First-principles data

Formula	Space group	Theory	Result
CuAuSe$_{4}$	P2$_{1}$/m	r2SCAN shifted to the HSE06 gap	calculated absorption onset relative to the band gap 0.76 eV; optical absorption edge at 10 μm⁻¹ (direct transitions only) 1.55 eV; α$_{direct}$ at λ = 589 nm 52 per μm; ideal solar cell efficiency η (thickness L = 0.5 μm, direct absorption) 7.6 %
LaMgB	Cmcm	DFT (r2SCAN)	small-sphere absorption in water over the 400–700 nm range 22 μm²/μm³; small-sphere absorption in water over the 700–1350 nm range 5.1 μm²/μm³
Ta$_{3}$Fe$_{4}$Ga	R$\bar{3}$m	DFT (r2SCAN)	tantalum 5d occupation number per atom 4.0; mean energy of the filled tantalum 5d states measured from the Fermi level -2.88 eV; iron 3d occupation number per atom 6.9; mean energy of the filled iron 3d states measured from the Fermi level -2.12 eV; gallium 4s occupation number per atom 1.2; mean energy of the filled gallium 4s states measured from the Fermi level -7.70 eV
YSc$_{3}$Ag$_{2}$	Pmc2$_{1}$	DFT (r2SCAN)	reflectivity (450 nm) 49 %; reflectivity (550 nm) 48 %; reflectivity (633 nm) 52 %; reflectivity (650 nm) 53 %
BaCuZn2	R3m	DFT (r2SCAN)	shear modulus 14.0 GPa; Young's modulus (Y) 38.1 GPa; Poisson's coefficient ν 0.37; mass per unit volume 5.87 g cm⁻³; bulk modulus of elasticity 46.6 GPa; universal anisotropic index 12
Ca$_{2}$ZnIn	P4/mmm	DFT (r2SCAN)	L* value 79; CIELAB red-green coordinate a* 4; b* coordinate in CIELAB colour space -2; C* 4
Rb2TlYCl6	P21/c	r2SCAN+rVV10 shifted to the HSE06 gap	long-wavelength refractive index 1.72; clamped-ion dielectric permittivity ε(∞) 2.97; index of refraction n for 589 nm light 1.76; static electronic birefringence 0.012; birefringence (λ = 589 nm) 0.013; Abbe number 32
Sc3RhPtGa3Ge	P-6	DFT (r2SCAN)	DOS at the Fermi level (SOC included) 0.41 per eV per atom